First-principles data

| crystal | space group | system | theory | result |
|---|---|---|---|---|
| ordered Cd0.75Hg0.25O | Pm-3m, no. 221 | - | revPBE | theoretical electronic band gap 0.00 eV |
| GeSi5C6 | P3m1, no. 156 | ε_biax = -4.5% in the (0001) plane, all other strains zero | SevenNet-l3i5 (machine-learned potential) | lowest zone-centre optic mode frequency (negative when imaginary) 102.3 cm-1 |
| FeCo3 | C2/m, no. 12 | - | PBE | magnetization M 1.86 μ_B/atom |
| W2MoO9 | Cmmm, no. 65 | -0.75% equibiaxial strain in (001) | r2SCAN | unit cell dimension a 7.349 Å; lattice constant b 12.70 Å; cell length c 3.807 Å; volumetric mass density 5.677 g/cm^3; ⟨dNN⟩ 1.895 Å; shortest bond length from O to its first coordination sphere 1.888 Å |